r2SCAN+rVV10 predicts that a shorted capacitor of tetragonal (P42/nmc) HfO2 (100) between Ir(110) electrodes (8 cation planes thick, clamped to the polar phase's lattice, pseudocubic indices, fourfold axis in the plane along the polar phase's long axis, fcc Ir strained to fit the film, abrupt single-domain model, at the narrower of its two interfaces) (remark: not checked against measurements; the film reconstructed here) has a density of atomic contacts across the interface between film-side O and electrode-side Ir of 7.6 per nm², a length of the shortest contact between oxygen in the film and iridium in the electrode of 2.00 angstrom, a mean contact distance d(O_film–Ir_electrode) of 2.04 angstrom, a density of atomic contacts across the interface between film-side Hf and electrode-side Ir of 15.3 per nm², a length of the shortest contact between hafnium in the film and iridium in the electrode of 2.77 angstrom and a mean contact distance d(Hf_film–Ir_electrode) of 3.15 angstrom.